rev-vdW-DF2 gives CH2CCHNCH on θ-CuAl2(101), Al/Cu termination a shortest bond from adsorbate C to surface Al of 2.01 Å, a shortest bond from adsorbate C to surface Cu of 2.03 Å, a shortest bond from adsorbate N to surface Al of 1.94 Å, a longest C-H bond length within the adsorbate of 1.10 Å, a longest C-N bond length within the adsorbate of 1.41 Å and a longest C-C bond length within the adsorbate of 1.46 Å.

rev-vdW-DF2 gives CH3CH2CH2CH adsorbed on Al/Cu-terminated η2-CuAl(001) (axes b < c < a) a shortest bond from adsorbate C to surface Al of 2.05 Å and a longest C-C bond length within the adsorbate of 1.53 Å.

rev-vdW-DF2 predicts that CH3NC(CH3)NCH2* on Al-terminated NiAl(100) has a shortest bond from adsorbate C to surface Al of 2.05 Å, a shortest bond from adsorbate N to surface Al of 1.94 Å, a longest C-N bond length within the adsorbate of 1.48 Å and a C-C bond length within the adsorbate of 1.50 Å.